DFT results

| compound | space group | system | theory | remark | result | experiment |
|---|---|---|---|---|---|---|
| HF on Si0.5Ge0.5(100)-(2×1):H, one H on every dimer atom | - | intact molecule, surface coverage 0.82 nm^-2 | RPA+rSE@PBEsol//r²SCAN+rVV10 | not checked against measurements; probably bound too strongly, as single excitations are large; one random arrangement of the alloy | E_ads (negative for stable adsorption) -0.21 eV | - |
| unsupported 6-cation-layer HfO2 (001) slab cleaved from the centrosymmetric orthorhombic Pbcn phase | - | indexed with a = 4.9 Å, b = 5.7 Å, c = 5.2 Å, coverage of 2 H2O per 28 Å² on each surface | r²SCAN+rVV10 | the same calculation in HSE06 missed its lab check; sensitive to the arrangement of H; the k-mesh can miss a band edge | ionisation potential from the bulk valence band maximum averaged over the two faces 7.11 eV | - |
| AlN(0001) fully covered by NH2 and NH3 in a 3:1 ratio, one per top Al site | - | Mo(CO)6 adsorbed, cell footprint 1.00 nm² | HSE06-D3(BJ)//r²SCAN+rVV10 | not checked against measurements; the polar slab has an unscreened field | molecular ΔE_ads (negative for binding) -0.48 eV | - |
| B2 PdAl | Pm-3m | - | RPBE | - | cell length a 3.0981 angstrom | a = 3.053 Å (B2, high-temperature phase, 560-700 C) |
| amorphous phase of InGaZnO4 (3 K/ps quench) | - | O atom (bonded to 3 In and 1 Ga at 1.90 to 2.23 Å), defect-free, melt-quenched sample 1 | r2SCAN meta-GGA | such values missed their lab check; a learned potential made the glass; the sign means little, as η is near 1 | ¹⁷O quadrupole coupling constant (C_Q) -3.01 MHz; EFG tensor asymmetry 0.96 | - |
| Si vacancy near the interface of SiO2 on 4H-SiC(11-20) | - | 4-fold C-coordinated site in 4H-SiC, 3.8 Å away from interface 2 | TASK | one site in one model; the same calculation in HSE06 missed its lab check | (-1/-2) charge transition level above the VBM of 4H-SiC 1.87 eV; (-2/-3) charge transition level above the VBM of 4H-SiC 2.49 eV | - |
| gaseous PdBr⁺ | - | triplet, cation of: palladium monobromide | ωB97X-D3(BJ) | - | zero-point vibrational energy (ZPVE) 0.013 eV; vibrational frequency (harmonic) 211 1/cm | - |
| P1 Ti2 | P-62m, hexagonal | - | RPBE//rev-vdW-DF2 | not checked against measurements | formation enthalpy at 298 K including harmonic vibrational contributions, with solid Ti and black phosphorus as reference states -1.050 eV per atom | - |
| monoclinic (P21/c) Hf0.5Zr0.5O2 with Cr on 18.8% of the cation sites and compensating vacancies on 4.69% of the O sites | - | stress-free, one quasi-random Hf13Zr13Cr6O61 cell | GGA-PBEsol | not checked against measurements | minimum pseudocubic lattice parameter 5.087 angstrom; bpc (apc ≤ bpc ≤ cpc) 5.103 angstrom; longest pseudocubic axis 5.256 angstrom | - |
| polar orthorhombic (Pca21) HfO2 with Gd on 12.5% of the cation sites and Nb on 12.5% of the cation sites | - | stress-free, one quasi-random Hf24Gd4Nb4O64 cell, uniform polarization reversal with oxygen crossing the cation planes, through Pbcm | GGA-PBEsol | not checked against measurements | polarization switching barrier 133.9 meV per formula unit; energy of the switched state relative to the initial state, with the dopant sites unchanged 0.9 meV per formula unit; spontaneous polarization Ps (half the switched charge along c) 67.1 μC/cm2 | - |
| hydroxylated α-quartz SiO2(0001) with 9.7 geminal silanols per nm² | - | etch step (*O)2Si(OH)2 + HBr(g) → (*O)2SiBr(OH) + H2O(g) (HBr replacing OH), simulation cell with a 1.44 nm² cross-section parallel to the surface | ωB97M-V//r²SCAN+rVV10 with a CCSD(T) cluster correction | not checked against measurements | ΔE_ads before reaction (negative if bound) -0.25 eV; ΔE_rxn (separated reactants → separated products) 0.59 eV; energy change from the separated reactants to the products as adsorbed, desorption not included 0.36 eV; ΔE_des of the gaseous product 0.22 eV | - |
| free pair of neutral antimony and gold atoms | - | lowest electronic state found, relative to the separated-atom limit | scalar-relativistic LDA | not checked against measurements | interaction energy ΔE_int at 0.9 Å 514.7 eV; interaction energy ΔE_int at 1 Å 325.9 eV; interaction energy ΔE_int at 1.1 Å 209.6 eV; interaction energy ΔE_int at 1.2 Å 135.4 eV; interaction energy ΔE_int at 1.3 Å 86.21 eV; interaction energy ΔE_int at 1.4 Å 54.06 eV | - |